When the reaction Ni(cyclo[C(CHCH3)CHCHCHCH])(EtCp)* → Ni(EtCp)* + cyclo[C(CHCH3)CHCHCHCH]* on Ni-terminated δ-Ni2Si(100) (axes b < a < c) is calculated with RPBE//rev-vdW-DF2 (remark: this method puts whole depositions too far uphill), the ΔE<sub>rxn</sub> (species adsorbed separately) is -0.38 eV.

We ran r2SCAN+rVV10 on the reaction Mo(NtBu)2(NMe2)2 → Mo(NtBu)2(NMe2)* + NMe2* (Mo(NtBu)2(NMe2)2 = bis(tert-butylimido)bis(dimethylamido)molybdenum) at a full inhibitor layer of aniline (bound by aniline → C6H6N* + ½ H2; 2.0 per nm²) on clean (110) facet of W (1.48 nm² cell) (remark: not checked against measurements) and found that its reaction energy to the adsorbed products, relative to the separated reactants is -0.39 eV.

We ran r2SCAN+rVV10 on the reaction Cl* + H* → HCl(g) (recombinative desorption) at two neighbouring top atoms (Si-Cl and Si-H) on otherwise H-covered Si(111) (1.15 nm² cell) (remark: not checked against measurements) and found that its reaction energy ΔE<sub>r</sub> to the isolated products is 3.20 eV, its reaction energy to the adsorbed products, before desorption is 3.13 eV and its energy cost of desorbing the gaseous product from the surface is 0.07 eV.

We ran PBE0-D3(BJ) on r2SCAN+rVV10 geometries on the reaction Si-O + HF → Si-F + H-O of one molecule with one Si-O bond in densified amorphous SiO2 (lowest found in a search over such bonds) (remark: the same calculation in r2SCAN+rVV10 missed its lab check on reaction energies; the glass is a bond-switching model) and found that its reaction energy relative to the gas-phase molecule and the pristine glass (negative = exothermic) is -1.13 eV.

We ran rev-vdW-DF2 on Al(CH<sub>3</sub>)<sub>2</sub>ClF* → Al(CH<sub>3</sub>)<sub>2</sub>Cl* + F* on Al/Ir-terminated IrAl(110) (remark: this method puts whole depositions too far uphill) and found that its ΔE<sub>rxn</sub> (species adsorbed separately) is 0.36 eV.

When SiFI* -> SiF* + I* on PtSi(011) with Si termination, in the b < a < c setting is calculated with optB88-vdW//rev-vdW-DF2 (remark: not checked against measurements), the ΔE<sub>rxn</sub> (species adsorbed separately) is -0.40 eV.

When the reaction Ru(C2H5)Cp(CO)2* → Ru(C2H5)(CO)2* + (Cp)* on Ru(10-15) is calculated with r2SCAN+rVV10//rev-vdW-DF2 (remark: this method puts whole depositions too far uphill), the ΔE<sub>rxn</sub> (species adsorbed separately) is -2.11 eV.

When SiH<sub>3</sub>F(ads) → SiH<sub>2</sub>F(ads) + H(ads) on Si-terminated tetragonal WSi<sub>2</sub>(112) is calculated with rev-vdW-DF2 (remark: not checked against measurements), the ΔE<sub>rxn</sub> (species adsorbed separately) is -1.11 eV.

We ran rev-vdW-DF2 on the reaction Al(CH3)3* + MoOF4* → Al(CH3)3F* + MoOF3* on Mo(110) (remark: this method puts whole depositions too far uphill) and found that its ΔE<sub>rxn</sub> (species adsorbed separately) is -0.42 eV.

We ran rev-vdW-DF2//r2SCAN+rVV10 on the reaction C4H12NSi* + H2O → C4H13NOSi + H* at a full inhibitor layer of bis(dimethylamino)dimethylsilane (bound by SiMe2(NMe2)2 + H* → SiC4H12N* + C2H7N; 3.1 per nm²) on amorphous Ta<sub>2</sub>O<sub>5</sub> surface with an OH density of 4.7 nm⁻² (1.27 nm² cell) (remark: r2SCAN+rVV10 missed its lab check on layers' densities and losses; one patch of a glass that a learned potential made; the slab has a lower form) and found that its reaction energy to the adsorbed products, relative to the separated reactants is -0.41 eV, its overall energy change of reaction from isolated reactants to isolated products is 0.46 eV and its reaction energy for desorption of the gaseous product is 0.87 eV.

When the reaction [C5H7O2]* + Hf(MeCp)2Me(OMe) → Me* + [C5H7O2]Hf(MeCp)2(OMe)* (Hf(MeCp)2Me(OMe) = methoxo(methyl)bis(methylcyclopentadienyl)hafnium) at a full inhibitor layer of acetylacetone (enol) (bound by Hacac + OH* → C5H7O2* + H2O; 3.3 per nm²) on amorphous HfO<sub>2</sub> surface with an OH density of 6.7 nm⁻² (1.19 nm² cell) is calculated with rev-vdW-DF2//r2SCAN+rVV10 (remark: not checked against measurements; a product has no bond to the surface, and might desorb; one patch of a glass that a learned potential made), the reaction energy to the adsorbed products, relative to the separated reactants is 0.07 eV.

We ran r2SCAN+rVV10//rev-vdW-DF2 on CH<sub>3</sub>OH* dissociation into CH<sub>3</sub>O* and H* on the Si-terminated C49-TiSi<sub>2</sub>(021) surface (a < c < b) (remark: not checked against measurements) and found that its ΔE<sub>rxn</sub> (species adsorbed separately) is -1.61 eV.

We ran ωB97M-V//r2SCAN+rVV10 on the reaction C2H5* → H* + C2H4(g) (β-hydride elimination; the group's β H atom goes to a surface Ga atom that is two bonds from its site) at two neighbouring top atoms (Ga-C2H5 and Ga-H) on H-terminated GaN(0001) apart from the reaction site (H on three top atoms in four, 1.05 nm² cell) (remark: not checked against measurements) and found that its reaction energy ΔE<sub>r</sub> to the isolated products is 1.73 eV, its reaction energy to the adsorbed products, before desorption is 0.87 eV and its energy cost of desorbing the gaseous product from the surface is 0.86 eV.

We ran rev-vdW-DF2 on the reaction Al(N(CH3)2)2Cl* → Al(N(CH3)2)Cl* + N(CH3)2* on Al-terminated θ-CuAl2(001) (remark: this method puts whole depositions too far uphill) and found that its ΔE<sub>rxn</sub> (species adsorbed separately) is 0.28 eV.

When the reaction Ni(tmeda)* → Ni(CH3N(CH3)CH2CHN(CH3)CH3)* + H* on Si-terminated NiSi2(111) (tmeda: tetramethylethylenediamine) is calculated with optB88-vdW//rev-vdW-DF2 (remark: this method puts whole depositions too far uphill), the ΔE<sub>rxn</sub> (species adsorbed separately) is 0.05 eV.

We ran r2SCAN+rVV10 on the reaction Hf(NMe2)4 → Hf(NMe2)3* + NMe2* (Hf(NMe2)4 = tetrakis(dimethylamido)hafnium) at a full inhibitor layer of acetylacetone (enol) (bound by Hacac + OH* → C5H7O2* + H2O; 2.8 per nm²) on Cu<sub>2</sub>O(100) with 5.6×10¹⁴ cm⁻² bridging OH (copper native oxide model) (1.43 nm² cell) (remark: not checked against measurements; in the adsorbed product the ligand only bridges to the surface) and found that its reaction energy to the adsorbed products, relative to the separated reactants is 1.54 eV.